Within the study of a defect (r²SCAN+rVV10, against HSE06's band edges), an interstitial H atom (Hᵢ) in RbK₃Se₄ (space group C2, monoclinic) is found to have a defect formation energy at mid-gap under the most favorable growth conditions of 0.78 eV.
Sb in Cu at 230 °C was studied in PBEsol energies in the five-frequency model, where its activation energy for solute diffusion equals 1.72 eV.
Cs2Sn2O3 (space group Pmmn) was studied in r²SCAN+rVV10, where its formation energy equals -1.62 eV/atom.
Within r2SCAN, SiO2: α-quartz with 2 B and 3 O added, in charge state −2, structure b60a63 is found to have an energy relative to the starting structure of -2.58 eV.